According to revPBE+D3, La4FeSb2Se10 (Pbcm, orthorhombic) (remark: D3 may have made this false) has a spin magnetic moment of Fe of 3.04 Bohr magnetons.